Compound & Symmetry & System & Method & Energy of formation [eV] \\
\hline
La$_2$Pt$_3$InGe$_4$ & No. 115 & neutral Ge vacancy defect (site 3 of 3), 30-atom supercell, referenced to the pure elements & DFT-PBEsol & 1.3 \\